Calculations on the aqueous equilibrium [WO2(HPO4)(OH)2(H2O)]²⁻ + H3PO4 ⇌ [WO2(HPO4)(H2PO4)(OH)(H2O)]²⁻ + H2O (ligand, in any protonation state: phosphate) with ωB97M-V/C-PCM//B3LYP-D4 with no outer waters (remark: not checked against measurements, and ωB97M-V/SMD's mean absolute error on binding constants is 8.1 log units) yield a log Keq at 25 °C of 10.7.
With HISS, we obtain for C on Si's site next to a vacancy of Si in diamond cubic Si (Fd-3m) (net spin 1 μB at charge +1 and 0 μB at charge 0) (remark: the spin is unsure; may be a broken-symmetry spin state) a mass-weighted displacement ΔQ between charge states +1 and 0 of 3.93 amu^½ Å and a maximum atomic displacement between charge states +1 and 0 of 0.40 angstrom.
With HSE06 on r²SCAN geometries, we obtain for a Ga atom (neighbours O at 1.85, 1.85 and 1.89 Å; H at 1.65 Å; nearest metal In at 3.33 Å; 1.65 Å from the defect) at an O vacancy holding one H (charge -1; as H on metal; the missing O was bonded to 2 In and 1 Ga; nearest metals In at 2.0 Å, In at 2.0 Å, In at 3.4 Å, In at 3.4 Å and In at 3.5 Å) in amorphous In-Ga-O with In:Ga = 3:1 (remark: such values missed their lab check; a learned potential made the glass; metals trap two of the electrons, and in HSE06 such forms are almost never as stable as charge +1) a gallium-71 quadrupolar coupling C_Q of 23.6 MHz and an EFG asymmetry parameter η of 0.60.
Calculations on an O atom (bonded to O, and to Ti of the surface; accepting an H bond from O; one of 2 alike) of intact adsorbed O3 on TiN(111) covered by 2/3 ML O + 1/3 ML OH, both on the N sites that continue the bulk lattice (adsorbate coverage of 1.08 per nm²) with RPBE ΔSCF on r²SCAN+rVV10 geometries (remark: not checked against measurements; an idealized termination; at best metastable, as a reacted form is lower; a bond of the surface opens) yield an O 1s binding energy plus the adsorbate-free surface's work function, minus the same level's binding energy for O bonded to O in gas-phase O₃ of -7.00 eV.